Computed values

Formula & Space group & System & Functional & Remark & Surface energy [J/m²] \\
\hline
ScNiAl (101̄0) surface & P6̄2m, no. 189 & slab thickness = 11.8 Å & HSE06 & doubtful: it includes the strain energy of another functional's geometry & 1.90 \\
In₄SnTe₅ (0 0 1) surface & I4/mmm, no. 139 & slab thickness = 15.5 Å & MACE-MPA-0 (machine-learned potential) & - & 0.14 \\
ZrNbMn₂ (1 1 0) surface & P4/mmm, no. 123 & slab thickness = 4.3 Å & optPBE-vdW & doubtful: it includes the strain energy of another functional's geometry & 2.09 \\
Mo₂Si₃C₅ (0 1 0) surface & Imm2, no. 44 & slab thickness = 7.6 Å & PBEsol & - & 1.44 \\
HfWO₄ (1 1 0) surface & I4₁md, no. 109 & slab thickness = 4.8 Å & PBEsol & - & 1.48 \\
V5Al3 & I4/mmm & (100) surface, 7.3 Å film & r2SCAN & - & 2.16 \\
TaTcIrAl & F-43m & (110) surface, 13.1 Å film & rev-vdW-DF2 & doubtful: it includes the strain energy of another functional's geometry & 2.93 \\
NbMn₄P₂ (0 0 1) surface & P4₂/mnm, no. 136 & slab thickness = 5.4 Å & PET-OMat-S (machine-learned potential) & - & 2.40 \\
Sr₂ScO₃F (1 0 0) surface & P4/nmm, no. 129 & slab thickness = 4.0 Å & PBEsol & - & 0.74 \\
Mn₄ZnGaC₂ (112̄0) surface & P6̄m2, no. 187 & slab thickness = 4.3 Å & BEEF-vdW & doubtful: it includes the strain energy of another functional's geometry & 1.99 \\
Y3NiSn5 & P-62m & (10-10) surface, 6.6 Å film & r2SCAN & - & 0.57 \\
Sr₃CaS₄ (1 1 0) surface & P4/mmm, no. 123 & slab thickness = 14.7 Å & MACE-MPA-0 (machine-learned potential) & - & 0.39 \\